First-principles data

FeB-type TiB, substitutional Hf on the Ti site, 1 in 16
functional: r2SCAN meta-GGA
lattice constant a: 6.134 Å
lattice constant b: 3.059 Å
lattice constant c: 4.583 Å
mean distance from the doped site to its 7 nearest neighbours: 2.433 Å
change in volume per atom: 1.477 %

rock-salt TiC (Fm-3m)
functional: DFT (PBE)
density of states within about 0.4 eV of the Fermi level: 0.153 states/eV per atom

α-CuInSe2, substitutional Hg on the In site, 1 in 8
functional: r2SCAN meta-GGA
lattice constant a: 5.789 Å
lattice constant c: 11.72 Å
mean distance from the doped site to its 4 nearest neighbours: 2.666 Å
change in volume per atom: -0.130 %

MoAlB MAB phase, substitutional Ga on the Al site, 1 in 10
functional: DFT (PBE)
remark: doubtful: it includes the strain energy of another functional's geometry
substitution energy: 0.47 eV

Ru2PtNi (C2/m)
functional: DFT (PBE)
volume: 13.6 Å³ per atom

Fe3Ni2, (001) surface slab, about 13 Å thick ({100} on the underlying tetragonal axes)
functional: DFT (PBE)
net magnetic moment: 1.82 μB per atom

Ge2SSe (P2_1/m)
functional: rVV10
lowest optical phonon at the zone centre (negative if imaginary): 32.91 cm⁻¹

CsKBr2 (R-3m)
functional: DFT (PBE)
theoretical band gap: 4.22 eV

Y4Ti3SnO14 (R-3m)
functional: MACE-MPA-0 (machine-learned potential)
formation energy: -3.29 eV per atom

Ti2Mo5 (C2/m)
functional: DFT (PBEsol)
lattice constant a: 9.880 Å
lattice constant b: 3.122 Å
lattice constant c: 7.035 Å
density: 8.908 g/cm³
mean distance to the nearest neighbour: 2.683 Å
β of the conventional cell: 98.62 °

TiO2, (100) surface slab, about 12 Å thick
functional: PW91
electron affinity: 4.47 eV

ScInGeSiO7 (P1)
functional: DFT (PBEsol)
mean distance from Sc to its 6 nearest neighbours: 2.116 Å

InGa2P3 (Imm2), (010) face, 11.8 Å film
functional: optB88-vdW
electron affinity: 4.39 eV

AgAl (R-3m), (10-11) face, 7.7 Å film
functional: PET-MAD-S 1.6 (machine-learned potential)
surface energy: 0.97 J/m²

rhombohedral CsGeCl3, (11-20) face, 7.7 Å film
functional: DFT (PBEsol)
ionization potential: 5.83 eV

La5Pb3 (P6_3/mcm), substitutional Sb on the Pb site, 1 in 12
functional: r2SCAN meta-GGA
density of states within about 0.4 eV of the Fermi level: 0.903 states/eV per atom